Simulation summary

atomic gold adsorbed on a freestanding buckled honeycomb monolayer of antimony / r2SCAN+rVV10 (remark: such values missed their lab check) / transition level above valence band (+1/0): 0.08 eV / transition level below conduction band (+1/0): 1.42 eV / transition level relative to the vacuum level (+1/0): -4.99 eV / transition level above valence band (0/-1): 0.98 eV / transition level below conduction band (0/-1): 0.53 eV / transition level relative to the vacuum level (0/-1): -4.09 eV
amorphous InGaZnO4, O atom (bonded to 1 In, 1 Ga and 2 Zn; 3.97 Å from the defect) at interstitial H (charge -1; as a hydroxyl; nearest metals Zn at 2.3 Å, Ga at 2.4 Å, Zn at 2.6 Å, Ga at 2.7 Å and Zn at 2.7 Å) / r2SCAN (remark: not checked against measurements; a learned potential made the glass; the structure isn't a minimum in HSE06; it may ionize in a larger cell; metals trap two of the electrons, and in HSE06 such forms are almost never as stable as charge +1; includes a lasting rearrangement of the glass; without the cell's charged background, about 0.2 eV higher per unit of positive charge; with the core hole its sign may differ) / initial-state O 1s binding-energy shift (relative to its element's mean in the defect-free film): 0.19 eV / initial-state O 1s binding-energy shift (relative to the same atom without the defect): 0.21 eV
Ag/1H-WSe2 monolayer with one upper-face Se monovacancy (one Ag atom, no substrate), adsorbed state for incidence from below / r2SCAN+rVV10 / Bader charge of Ag: 0.19 e / Hirshfeld moment of Ag: 0.45 μB / net spin moment: 1 μB / shortest Ag-Se distance: 2.84 Å
bulk MgCl2 crystal [R-3m], etch reaction MgCl2(s) + H(Me2amd)(g) → MgCl(Me2amd)(g) + HCl(g) (Me2amd = N,N'-dimethylacetamidinate) / RPBE//r2SCAN+rVV10 (remark: only r2SCAN+rVV10 has a lab check's verdict) / overall reaction energy per atom removed: 1.73 eV
Os [P63/mmc], glide on (0001) with slip vector 1/3[2-1-10] / LDA on r2SCAN geometries (remark: not checked against measurements) / unstable stacking fault energy (also relaxed sideways): 1375 mJ/m²
0.50 ML O/W(110) in the (2×1) phase (3-fold hollow sites), reaction MoF6 → MoF5* + F*, 1.13 nm² periodic slab, gas held at 10 Pa / transition-state theory on r2SCAN+rVV10 (remark: this method missed its lab check on sticking probabilities; includes a rearrangement of the surface; other bonds change too; the product can fall back, so it assumes a further step that takes 1 s) / log10 of the net rate per site in s⁻¹, ignoring competing reactions (150 °C): 2.4 / log10 of the net rate per site in s⁻¹, ignoring competing reactions (250 °C): 2.0 / log10 of the net rate per site in s⁻¹, ignoring competing reactions (350 °C): 1.7 / log10 of the net rate per site in s⁻¹, ignoring competing reactions (450 °C): 1.1
pair of neutral Cl and W atoms in vacuum, lowest-lying state found, unrestricted orbitals / scalar-relativistic r2SCAN / net number of unpaired spins (0.3 Å apart): 3 / net number of unpaired spins (0.35 Å apart): 3 / net number of unpaired spins (0.4 Å apart): 1 / net number of unpaired spins (0.45 Å apart): 1 / net number of unpaired spins (0.5 Å apart): 1 / net number of unpaired spins (0.6 Å apart): 3
β-Si3N4, Ti-H pair (Ti_Si–H_i), charge -2, spin 1/2, about Cs symmetry, nucleus: H with 2 Si at 1.75 Å and 1 Ti at 1.78 Å, part of the defect, 1.78 Å from the atom with the most spin / HSE06 / principal ¹H hyperfine value (smallest in size): 6.42 MHz / principal ¹H hyperfine value (middle in size): -25.3 MHz / principal ¹H hyperfine value (largest in size): -28.3 MHz
Mo(321): BH2OC(CH3)(CHC(CH3)(O))* -> BHOC(CH3)(CHC(CH3)(O))* + H* / harmonic transition-state theory on rev-vdW-DF2 (remark: this method missed its lab check on barriers) / log10 of the forward rate constant in s⁻¹ (200 °C): 11.5 / log10 of the forward rate constant in s⁻¹ (300 °C): 11.8 / log10 of the forward rate constant in s⁻¹ (400 °C): 12.0 / log10 of the backward rate constant in s⁻¹ (300 °C, per site at unit coverages): 6.0 / log10 of the reaction probability per collision from the gas (300 °C): 0.0
layer-ordered wurtzite AlN with Sc on 50% of cation sites, all in every second (0001) cation layer, supercell of Al24Sc24N48, σij = 0 for all components / HSE06 / static permittivity perpendicular to c (at fixed strain): 10.27 / static permittivity along c (at fixed strain): 11.91
the aqueous cleavage of the B-N bond of B(OH)2-NHB(NH2)2 (a cluster model of boron nitride) by OH⁻, 3 further explicit waters, etchant at 1 mol/L, associative path / DLPNO-CCSD(T)/CBS//B3LYP-D4 plus ωB97M-V/SMD solvation (remark: this method missed its lab check) / Gibbs energy of the product complex relative to the separated reactants (25 °C): -21.0 kJ/mol
gas-phase reaction V(OiPr)4 → V(OiPr)3 + OiPr / a collision-limit estimate on ωB97M(2)//PBE0-D3(BJ) (remark: not checked against measurements) / log10 of an upper bound on the high-pressure rate constant in s⁻¹ (200 °C): -20.0 / log10 of an upper bound on the high-pressure rate constant in s⁻¹ (300 °C): -12.7 / log10 of an upper bound on the high-pressure rate constant in s⁻¹ (400 °C): -7.7
reaction TiCpNCl2* → TiCpCl2* + N* on N/Ti-terminated TiN(100) / rev-vdW-DF2 (remark: DFT didn't follow the whole path) / Ti-N distance in the transition state (breaking bond): 2.08 Å / magnitude of the transition state's imaginary frequency (rigid slab): 33 cm-1 / net Bader charge on the adsorbate in the transition state: -1.00 e / zero-point correction to the forward barrier: 0.00 eV
a shorted capacitor of polar (Pca21) HfO2 (111) between N-ended VN(111) electrodes, 6 cation planes thick, rock-salt VN strained to fit the film, abrupt single-domain model, polarization counted from cubic fluorite / RPBE on r2SCAN+rVV10 geometries (remark: not checked against measurements; the electrode is strained by up to 7.3%; an electrode reconstructed; sensitive to the k-mesh; sensitive to spin) / out-of-plane electric field in the film (negative if it opposes the polarization): 1.4 MV/cm
4H-SiC [P63mc], Fe interstitial (Fe_i), total magnetization (μB): 1 for q = -1, 0 for q = -2 / HSE06 (remark: such values missed their lab check) / relaxation energy (charge -1, from the geometry of charge -2): 0.34 eV / Huang Rhys factor (charge -1, from the geometry of charge -2): 5.0 / effective phonon energy (charge -1, along the -1/-2 configuration coordinate): 59 meV / relaxation energy (charge -2, from the geometry of charge -1): 0.32 eV / Huang Rhys factor (charge -2, from the geometry of charge -1): 4.6 / effective phonon energy (charge -2, along the -1/-2 configuration coordinate): 59 meV
aqueous conversion of [WO2(C2H4NO2)(OH)2]⁻ (distorted octahedral, singlet, ligand bound by 1 amine N and 1 carboxyl O) to [WO3(C2H4NO2)]⁻ (trigonal bipyramidal, singlet, ligand bound by 1 amine N and 1 carboxyl O), balanced by liquid water; ligand, in any protonation state: glycinate / PBE0-D3(BJ)/SMD//B3LYP-D4 with no outer waters (remark: not checked against measurements) / standard Gibbs energy change at 25 °C: 10.9 kJ/mol